First-principles data

Rh3V2Mg (P4/mmm) by r2SCAN+rVV10 -> mean atomic volume 13.8 A^3/atom
InZn2LaMg (F222) by PET-OMat-S (machine-learned potential) -> mean atomic volume 22.9 A^3/atom
CaP4 (P21/c) by HSE06 hybrid DFT -> mean atomic volume 23.1 A^3/atom
HfTa2Si3C6 (P3m1) by HSE12s -> mean atomic volume 12.4 A^3/atom
InCuNiTi (F-43m) by DFT (PBEsol) -> mean atomic volume 14.1 A^3/atom
ordered Ta0.5Nb0.5Pd (P4mm) by HSE06 hybrid DFT -> mean atomic volume 16.4 A^3/atom
InTi2S (R3m) by HSE06 hybrid DFT -> mean atomic volume 17.4 A^3/atom
ordered SrAgP0.5As0.5 (P-6m2) by r2SCAN0 -> mean atomic volume 24.0 A^3/atom